Computed values

Formula, Symmetry, Case, Functional, Remark, Result
single-layer GeSe with the SnS-type structure, -, "at +1% biaxial strain, in a form that is relaxed from a start with the two planes slid opposite ways, and the metals close together between the chalcogens, on the polar form's lattice", r2SCAN+rVV10, not checked against measurements, energy relative to the polar form -60.21 meV per 4-atom cell
La replacing Si in the TaN(001) / a-SiO₂ / TaN(001) stack with 4.0 O atoms per nm² in excess, -, "9.6 Å from the electrode's outer plane at interface 1, in the amorphous SiO2, at a site bonded to 4 O, 8.0×10¹³ per cm²", HSE06, one site in one model; the defect moves or rebonds away from this site; a lone defect's would differ; a hybrid's energy for a metal is a doubtful reference; not checked against measurements, formation energy at the electrode's Fermi level (against double hcp La and Si) -0.55 eV
wurtzite GaN, P63mc, "In on Ga's site next to Mn on Ga's site, charge +2, spin 1, about C1 symmetry, nucleus: Ga with 4 N at 1.92 to 2.05 Å, 3.21 Å from the atom with the most spin", PBEsol on HSE06 geometries, -, quadrupole coupling eQVzz/h of ⁶⁹Ga 29.9 MHz; net spin on the atom (in its Voronoi cell) 0.010 electrons
a-InGaZnO (In:Ga:Zn = 1:1:2), -, "Ga atom (bonded to 4 O; 2.13 Å from the defect) at an O vacancy (charge 0; the missing O was bonded to 2 Ga and 1 Zn; nearest metals Zn at 1.5 Å, Ga at 1.8 Å, Ga at 2.1 Å, Zn at 3.1 Å and Zn at 3.3 Å)", LAK on r2SCAN geometries, such values missed their lab check; a learned potential made the glass; includes a lasting rearrangement of the glass, quadrupole coupling C_Q of ⁷¹Ga 17.8 MHz
"F_O-doped MgZnO₂ (Pmc2_1, 1.56% of O sites, 6.6×10^20 cm^-3)", -, "ordered alloy, periodic array of neutral dopants, site beside 2 Mg and 2 Zn, at the undoped r2SCAN lattice, site symmetry m, no spin-orbit coupling", LAK on r2SCAN geometries, "not checked against measurements; another form is close in energy, and other methods may prefer it", shift on doping of the lowest level into which the valence band edge splits -0.056 eV; spectral weight of the lowest level into which the valence band edge splits 30 %; shift on doping of the second-lowest level into which the valence band edge splits 0.021 eV; spectral weight of the second-lowest level into which the valence band edge splits 61 %
amorphous In-Ga-Zn oxide (In:Ga:Zn = 2:1:3), -, "O atom (bonded to 2 In and 2 Zn; 3.54 Å from the defect) at interstitial H (charge +1; as a hydroxyl; nearest metals In at 2.4 Å, Zn at 2.4 Å, Zn at 2.5 Å, Zn at 2.6 Å and Zn at 2.7 Å)", r²SCAN, such values missed their lab check; a learned potential made the glass, quadrupole coupling C_Q of ¹⁷O -2.39 MHz; field-gradient asymmetry η 0.78
clean copper (110) surface, -, "ordered monolayer of the carboxylic acid C19H38O2 (R-COOH → RCOO* + ½ H2, R = octadecyl), 3.72 molecules per nm², 1 per cell", optB88-vdW on rev-vdW-DF2 geometries, not checked against measurements; a thicker slab binds a little more weakly, "reaction energy per molecule (from the uncoated surface and the gas, negative if favourable) -3.27 eV"
an O vacancy holding two H in amorphous Ga-Zn oxide (Ga:Zn = 1:5), -, -, HISS, a learned potential made the glass; not checked against measurements, "standard deviation over sites of the lowest single-hop barrier (charge 0, from two H on metals to H2) 0.40 eV"
amorphous indium zinc oxide with an atomic In:Zn ratio of 5:1, -, "O atom (of a hydroxyl; neighbours In at 2.23 Å (which has 5 O), In at 2.23 Å (5 O), In at 2.27 Å (6 O); H at 0.988 Å; 0.99 Å from the defect) at interstitial H (charge +1; as a hydroxyl; nearest metals In at 2.6 Å, In at 2.8 Å, In at 2.9 Å, In at 2.9 Å and In at 3.1 Å)", r²SCAN, such values missed their lab check; a learned potential made the glass, quadrupole coupling C_Q of ¹⁷O -5.35 MHz; field-gradient asymmetry η 0.17
SiH₂I* → SiH₂* + I* on Co/Si-terminated CoSi₂(110), -, -, r2SCAN+rVV10//rev-vdW-DF2, the same calculation in rev-vdW-DF2 missed its lab check; the top lies below the separated reactants or products, activation barrier from the adsorbed reactant -0.04 eV
baddeleyite (ZrO₂), -, "La_Zr–Nb_Zr, charge +1, spin 1/2, about C1 symmetry, nucleus: Nb with 7 O at 1.87 to 2.30 Å, part of the defect, 4.65 Å from the atom with the most spin", PBEsol on HSE06 geometries, "transition-metal guests' couplings missed their lab check; a lower, rearranged state exists", isotropic ⁹³Nb hyperfine coupling a -0.45 MHz; axial ⁹³Nb hyperfine coupling b (A∥ = a + 2b) 0.17 MHz
Si vacancy with added 3 H near the interface of pseudomorphic Si0.5Ge0.5 on Si(001), -, 3.4 Å into the Si from interface 1, HSE06, one site in one model; shallow levels aren't counted, stable charge with the Fermi level at the VBM of Si0.5Ge0.5 0.00 e; stable charge with the Fermi level at the CBM of Si0.5Ge0.5 -1 e
(101)-oriented alpha-cristobalite SiO₂ with 4.9 Q3 Si-OH surface sites per nm², -, "band of the O-H stretch of weakly hydrogen-bonded OH bonded to Si (one mode per cell) at the reacting site after the step O-Mo(NMe2)3* → O-MoH(NMe2)2* + MeN=CH2 (earlier: Mo(NMe2)4 binds at O-H and loses NMe2 as HNMe2), 1.6 nm² cell", GGA-PBEsol, such values missed their lab check in r2SCAN+rVV10; the product may have lower forms, harmonic wavenumber 3012 cm-1
unsupported (011̄2) slab of corundum-type α-Al₂O₃ (space group R3̄c) containing 8 cation layers, -, "indexed on a 4.8 × 4.8 × 13.0 Å cell, with 1 × (3 O replaced by 2 N) on each face per 24 Å² cell", one-shot HSE06 on r2SCAN+rVV10 orbitals and geometries, not checked against measurements; the k-mesh can miss a band edge, ionisation energy (mean of both faces) 6.80 eV; electron affinity (mean of both faces) 2.73 eV; calculated band gap (counting any surface states) 4.07 eV
ordered Hf₀.₅Zr₀.₅O₂, Pc, "C_O–Ti_Hf, polar orthorhombic phase, Hf and Zr in alternate (001) planes, charge +1, spin 1/2, on the O site with 2 Hf and 1 Zr at a mean 2.11 Å, about C1 symmetry, nucleus: O with 1 Ti at 1.96 Å, 2 Zr at 2.14 to 2.28 Å and 1 Hf at 2.26 Å, 2.65 Å from the atom with the most spin", HSE06, this charge is never the stable one, principal ¹⁷O hyperfine value (smallest in size) -7.21 MHz; principal ¹⁷O hyperfine value (middle in size) -7.35 MHz; principal ¹⁷O hyperfine value (largest in size) -19.4 MHz; core-polarization part of the isotropic ¹⁷O hyperfine coupling 2.94 MHz
amorphous GeO2, -, "reaction Ge-O + HBr → Ge-Br + H-O of one molecule with one Ge-O bond, at one 1.74 Å bond picked as typical, with the attacked Ge bonded to 4 O, and the leaving O to 2 Ge at an angle of 127° to the bond", r2SCAN+rVV10, a learned potential made the glass; the attacked bond doesn't fully break, zero-point correction to the reaction energy (from the free gas and the empty glass) 0.16 eV
O₃ on clean Ru(101̄0), -, "coverage 1.09 per nm², reacted: split into 3 × O (on Ru), 2 O-O bonds opened", rev-vdW-DF2, the same calculation in r2SCAN+rVV10 missed its lab check; other products may be lower, reactive adsorption energy from the gas (negative if exothermic) -9.93 eV
"Ge(100)-(2×1), with one Br on each dimer atom", -, "etch step (*Ge)GeBr3 + HCl(g) → *GeH + GeBr3Cl(g) (HCl breaking the last Ge-Ge back bond; once the site has reacted with 2 Br2), 1.28 nm² cell", RPBE//r2SCAN+rVV10, not checked against measurements; includes the strain of a crowded layer, adsorption energy before reaction (negative if bound) 0.03 eV
W-for-Ni substitution at the (011) twin boundary of MnP-structure NiSi, -, 1.51 solute atoms per nm², PBEsol + Landauer transport, the same calculation in r2SCAN missed its lab check on pure metals' clean boundaries; may not be converged, specific resistance added to the clean boundary's 0.13 fΩ m²; specific resistance 1.91 fΩ m²; mean electron reflection probability 52.2 %; Landauer conductance per area 0.2727 ×10¹⁵ S/m²
amorphous gallium zinc oxide with an atomic Ga:Zn ratio of 2:1, -, "Ga atom (bonded to 4 O; 3.54 Å from the defect) at an O vacancy (charge 0; the missing O was bonded to 3 Ga; nearest metals Ga at 1.4 Å, Ga at 1.6 Å, Ga at 2.0 Å, Zn at 3.4 Å and Ga at 3.5 Å)", LAK on r2SCAN geometries, "such values missed their lab check; a learned potential made the glass; the sign means little, as η is near 1", quadrupole coupling C_Q of ⁷¹Ga -7.9 MHz
gaseous Mo(CO)5(thf), -, name: pentacarbonyl(tetrahydrofuran)molybdenum, binary-encounter-Bethe (BEB) theory on G0W0 levels//ωB97X-D3(BJ), not checked against measurements, total electron-impact ionization cross section at 50 eV 31.2 Å²; total electron-impact ionization cross section at 70 eV 33.9 Å²; total electron-impact ionization cross section at 100 eV 33.8 Å²; total electron-impact ionization cross section at 200 eV 27.9 Å²; total electron-impact ionization cross section at 500 eV 16.9 Å²; total electron-impact ionization cross section at 1000 eV 10.4 Å²
"hydroxylated β-Ga₂O₃(010) (5.8 terminal OH/nm², 5.8 bridging OH/nm²)", -, "Zn atom (in HOZn; bonded to O, and to 3 O of the surface) of the adsorbed product of the step O-ZnEt* + H2O → O-Zn(OH)* + C2H6 (earlier: ZnEt2 binds at O-H and loses Et as C2H6), coverage 0.73 per nm²", PBEsol ΔSCF on r2SCAN+rVV10 geometries, "its lab check passed, but had no case like this; its calibration, in a metal, may not carry over; the product may have lower forms", "core-level Zn 2p3/2 binding energy (from the vacuum level of the adsorbate-free surface, calibrated to one measured line) 1027.06 eV"
O vacancy with added N near the interface of SiO₂ on the polar faces of 4H-SiC, -, "0.9 Å into the amorphous SiO2 from interface 1, the Si face, (0001), of 4H-SiC against SiO2", r²SCAN, one site in one model; not checked against measurements, "passivation reaction energy (negative if exothermic) exchanging atoms with N2 molecules (Fermi level at mid-gap of 4H-SiC) -1.01 eV; passivation reaction energy (negative if exothermic) from NH3, releasing 3/2 H2 (Fermi level at mid-gap of 4H-SiC) -0.02 eV"
GaF₃(011̄2) slab at its fivefold-coordinated site, -, "ligand transfer F* + SOCl2 → Cl* + SOFCl, which hands Cl to a top Ga atom (originally bonded to 5 F), 2.01 nm² cell", r2SCAN+rVV10, not checked against measurements; the ligand ends on another atom, reaction energy (from the separated reactants to the separated products) -0.26 eV; desorption energy of the gaseous product 0.54 eV